Simulation summary

When the band of the symmetric Ru-N stretch of NH bonded to three Ru (one mode per cell) at the reacting site after the step NH2* → NH* + H* (earlier: NH2 is adsorbed alone) on uncovered (0001) face of ruthenium (1.0 nm² cell) is calculated with r2SCAN+rVV10 (remark: not checked against measurements; the product may have lower forms), the infrared intensity per cell for polarization perpendicular to the surface is 0.4 km/mol.
When the band of the bend of OH bonded to Si (the higher in wavenumber of 2 such; one mode per cell) at the reacting site before the step O-H* + O-MoO2Cl* → (O)2MoO2* + HCl (earlier: MoO2Cl2 binds at O-H and loses Cl as HCl) on dimerized Si(100)-(2×1) slab with one Si–OH and one Si–H bond per dimer (all Si–OH on the same side of the row) (1.2 nm² cell) is calculated with DFT-PBEsol (remark: not checked against measurements; another conformer than in r2SCAN+rVV10), the infrared intensity per cell for polarization perpendicular to the surface is 8.4 km/mol.
When the band of the O-H stretch of OH bonded to Hf and Zr (one mode per cell) at the reacting site after the step Zr-O-H* + HfCl4 → Zr-O-HfCl3* + HCl (earlier: ZrCl4 binds at O-H and loses Cl as HCl, then H2O replaces the grafted group's Cl with OH, releasing HCl (three times)) on α-cristobalite SiO<sub>2</sub>(101) surface with 4.9 single silanol groups per nm² (1.6 nm² cell) is calculated with DFT-PBEsol (remark: not checked against measurements; the product may have lower forms), the infrared intensity per cell for polarization perpendicular to the surface is 0.3 km/mol.
When the band of the C-H stretch of CH3 bonded to Si (one mode per cell) at the reacting site after the step SiMe3Cl → SiMe3* + Cl* on bare m-HfO<sub>2</sub>(-111) (1.3 nm² cell) is calculated with DFT-PBEsol (remark: not checked against measurements; the product may have lower forms), the infrared intensity per cell for polarization perpendicular to the surface is 3.4 km/mol.
We ran DFT-PBEsol on the band of the B-F stretch of F bonded to B and Mo (one mode per cell) at the reacting site before the step F* + BF2* → BF3 (earlier: BF3 dissociates at its bond to F) on uncovered (110) face of molybdenum (1.1 nm² cell) (remark: not checked against measurements) and found that its infrared intensity per cell for polarization perpendicular to the surface is 39 km/mol.
When the band of the scissor of NH2 bonded to Hf (mixed with the scissor of NH2 bonded to Hf and Si; scissor of NH2 bonded to Si; 2 modes per cell) at the reacting site before the step N-HfCl(NH2)2* + NH3 → N-Hf(NH2)3* + HCl (earlier: HfCl4 binds at N-H and loses Cl as HCl, then NH3 replaces the grafted group's Cl with NH2, releasing HCl (twice)) on β-Si<sub>3</sub>N<sub>4</sub>(0001) (NH<sub>2</sub>: 6.0 nm⁻², NH: 6.0 nm⁻²) (1.5 nm² cell) is calculated with DFT-PBEsol (remark: not checked against measurements), the infrared intensity per cell for polarization perpendicular to the surface is 28 km/mol.
We ran DFT-PBEsol on the band of the wag of CH2 bonded to C and Ir (mixed with the rock of CH3 bonded to C; one mode per cell) at the reacting site before the step ZnEt* → Zn* + Et* (earlier: ZnEt2 dissociates at its bond to Et) on uncovered (111) face of iridium (1.0 nm² cell) (remark: not checked against measurements) and found that its infrared intensity per cell for polarization perpendicular to the surface is 22 km/mol.